PBEsol on HSE06 geometries run on AlN, Os-on-Al substitution (OsAl), charge -1, spin 1, about C3v symmetry, nucleus: N with 3 Al at 1.87 Å and 1 Os at 2.17 Å, 2.17 Å from the atom with the most spin finished: isotropic ¹⁴N hyperfine coupling a = -0.77 MHz, axial ¹⁴N hyperfine coupling b (A∥ = a + 2b) = -0.37 MHz, quadrupole coupling eQVzz/h of ¹⁴N = 2.09 MHz, net spin on the atom (in its Voronoi cell) = 0.034 electrons